DFT results

InGaZnO4 (amorphous, low density, 5.24 g/cm³), O atom (bonded to 2 In and 1 Ga at 1.87 to 2.15 Å), defect-free quenched configuration #8 | r2SCAN (remark: such values missed their lab check; a learned potential made the glass) | ¹⁷O C_Q: 5.70 MHz | quadrupolar asymmetry parameter ηQ: 0.29
two-atom system of uncharged He and W in free space, lowest-energy state found, separate α and β spatial orbitals | scalar-relativistic r2SCAN | expectation value of S² at a separation of 0.8 Å: 2.23 | expectation value of S² at a separation of 0.9 Å: 2.31 | expectation value of S² at a separation of 1 Å: 6.03 | expectation value of S² at a separation of 1.1 Å: 6.04 | expectation value of S² at a separation of 1.2 Å: 6.05 | expectation value of S² at a separation of 1.3 Å: 6.06
a-SiO2 with a surface OH coverage of 4.1 per nm², reaction O-H* + Hf(MeCp)2Me2 → O-Hf(MeCp)2Me* + CH4 (Hf(MeCp)2Me2 = dimethylbis(methylcyclopentadienyl)hafnium) at a full inhibitor layer of acetic acid (bound by AcOH + OH* → C2H3O2* + H2O; 3.4 per nm²), less one molecule per cell,, 1.45 nm² periodic slab model | ωB97M-V//r2SCAN+rVV10 (remark: not checked against measurements; one patch of a glass that a learned potential made; the slab has a lower form) | reaction energy to the adsorbed products, relative to the separated reactants: -2.44 eV
clean ruthenium (0001) surface, reaction C3H7O* → C3H6O + H* at a full inhibitor layer of isopropanol (bound by iPrOH → C3H7O* + ½ H2; 3.8 per nm²), 1.57 nm² periodic slab model | transition-state theory on rev-vdW-DF2//r2SCAN+rVV10 (remark: r2SCAN+rVV10 missed its lab check on layers' densities and losses; a higher saddle may lie on the way; the loss may only thin the layer) | log10 of the site-normalized net reaction rate in s⁻¹ at 150 °C, with competing channels neglected: 4.6 | log10 of the site-normalized net reaction rate in s⁻¹ at 250 °C, with competing channels neglected: 6.3 | log10 of the site-normalized net reaction rate in s⁻¹ at 350 °C, with competing channels neglected: 7.4 | log10 of the site-normalized net reaction rate in s⁻¹ at 450 °C, with competing channels neglected: 8.2
monoclinic ZrO2 (P21/c), Cl on O's site next to interstitial F, charge +2, on the O site with 3 Zr at 2.05 to 2.16 Å, atom: Zr with 6 O at 2.04 to 2.38 Å, 1 F at 2.38 Å and 1 Cl at 2.47 Å, 2.4 Å from the defect | HSE06 ΔSCF on r2SCAN geometries (remark: such values missed their lab check, which had only other elements) | change in zirconium 3d binding energy from its perfect-crystal value: 0.73 eV
a 4-layer stack of WS2 in AbA BcB CaC AbA stacking, sites lettered from the bottom, anions in capitals, doped by two symmetric gates, carriers at 300 K, atoms held fixed | LDA (remark: not checked against measurements; rough if the carriers fill a light pocket) | EF − EV at p = 3×10¹³ cm⁻²: -105 meV | EF − EV at p = 1×10¹³ cm⁻²: -27 meV | EF − EV at p = 0.3×10¹³ cm⁻²: 18 meV | Fermi level relative to the conduction band minimum at an electron density of 0.3×10¹³ cm⁻²: -71 meV | Fermi level relative to the conduction band minimum at an electron density of 1×10¹³ cm⁻²: -38 meV | Fermi level relative to the conduction band minimum at an electron density of 3×10¹³ cm⁻²: -3 meV
gas-phase reaction Al(dmap)(CH3)2 → Al(CH3N(CH3)CH2CH(CH2)O)(CH3) + CH4, dmap: 1-dimethylamino-2-propoxide | transition-state theory on PBE0-D3(BJ) with Lindemann falloff (remark: the same calculation in ωB97M-V missed its lab check on main-group rates) | log₁₀ of the unimolecular rate constant k_uni (s⁻¹) at 300 °C in 100 Pa of N2: -12.2
the reaction CH3C(CH3)(O)N* → CH3C(CH3)N* + O* on Cu(111) | RPBE//rev-vdW-DF2 (remark: not checked against measurements) | reaction energy relative to isolated adsorbed species, without coadsorbate interactions: -0.75 eV
θ-Al2O3 (C2/m), F at the O position adjacent to interstitial H (F_O–H_i), global-minimum configuration found for each charge state | r2SCAN (remark: not checked against measurements) | Ω_rel at q = 0: 5.9 Å^3 | biaxial strain coefficient of the formation energy, (001) plane, tensile strain positive, charge state q = 0: -61 meV/% | dE_f/dε (uniaxial stress ∥ [100], tensile ε > 0, q = 0): -43 meV/%
Zr (P63/mmc), interstitial H at the I2 stacking fault on (0001) | PBEsol on r2SCAN geometries (remark: not checked against measurements) | segregation energy for the most stable site in the planar fault, with negative values meaning binding: -0.141 eV
AlH2(Me-amd)* on Al–Ni-terminated NiAl(110), Me-amd: N,N'-dimethylacetamidinate | optB88-vdW//rev-vdW-DF2 (remark: the same calculation in rev-vdW-DF2 missed its lab check) | Ead (negative = bound): -2.04 eV | formation energy w.r.t. Al(s) + CH4(g) + NH3(g) + H2(g): 1.79 eV
hydrogen-passivated Si0.5Ge0.5(100)-2×1 surface (one H on each dimer atom), C atom (in C4F6; bonded to 2 F and C, and to Ge of the surface) of reacted hexafluorobutadiene (inserted into a surface Ge-Si bond), at a coverage of 0.82/nm² | r2SCAN+rVV10 (remark: one random arrangement of the alloy; other products may be lower) | C-F bond distance: 1.37 Å | C-C bond distance: 1.51 Å | C–Ge bond length to the surface: 2.04 Å | height above the topmost non-hydrogen atom of the adsorbate-free surface: 2.0 Å